DFT-r2SCAN predicts that La2Zn2Sn (space group Cmmm, no. 65) has an absorptive part of the interband relative permittivity at 0.5 eV of 44, an absorptive part of the interband relative permittivity at 0.75 eV of 39, an absorptive part of the interband relative permittivity at 1 eV of 32, an absorptive part of the interband relative permittivity at 1.25 eV of 31, an absorptive part of the interband relative permittivity at 1.5 eV of 24 and an absorptive part of the interband relative permittivity at 2 eV of 16. DFT-r2SCAN gives TaAlGe (space group F222) a B_0 of 158 GPa.